First-principles data

With PBE+D3(BJ), we obtain for a substitutional Bi impurity at the Sb site (BiSb) (site 3 of 3) in trigonal SbTe (#164) (16.7% Bi) a lattice constant a of 4.317 Å, a mean distance from the doped site to its 3 nearest neighbours of 2.989 Å and a change in volume per atom of 1.271 %.

Calculations on neutral Ge on the vanadium site (Ge_V) in A15 V₃Ge (32-atom cell) with DFT-LDA yield a mean outward shift of the defect site's first shell of neighbours of 0.045 Å and a largest shift of a host atom of 0.109 Å.

With r²SCAN+rVV10, we obtain for the (010) facet of orthorhombic Fe₃CoPdNi (#38) (7.4 Å film) a net magnetic moment of 2.01 μB per atom.

Calculations on a sheet of InSb (P4/nmm) (1 layer) with PBE+D3(BJ) (remark: doubtful) yield a work function of 4.52 eV. As measured, InSb (F-43m) has a work function of 4.62 eV.

Calculations on Zn2PBr (R3m) with HSE06 hybrid DFT yield a calculated band gap of 0.81 eV.

With DFT (PBE), we obtain for the (010) facet of orthorhombic SnSi₂Ge₃ (#44) (12.3 Å film, hydrogen-capped) a distance between the film's outermost nuclei other than H of 10.41 Å and a shortest distance between two atoms other than H of 2.414 Å.

Calculations on a nanosheet of alpha-platinic oxide (#164) (1 layer) with HSE03 yield an electron affinity of 5.05 eV.

With PBE+D3(BJ), we obtain for the (11-20) facet of trigonal ordered Mg₀.₂₅Zn₀.₇₅O (#156) (6.5 Å film) an ionization potential of 5.83 eV.